Computed values

We ran GGA-PBEsol on AsAu2Cs3KP [#6] and found that its volume per atom is 33 Å³/atom. When AlCuPt2 [#123] is calculated with LAK, the volume per atom is 14 Å³/atom.